MnBe₃ (space group I4/mmm) by DFT-r2SCAN (remark: the magnetic order is undecided) => energy of the lowest non-ferromagnetic order relative to the ferromagnetic state 0.0 meV per magnetic atom
MnFeF₅ (space group C2/c) by r2SCAN+U => energy of the lowest non-ferromagnetic order relative to the ferromagnetic state -86.5 meV per magnetic atom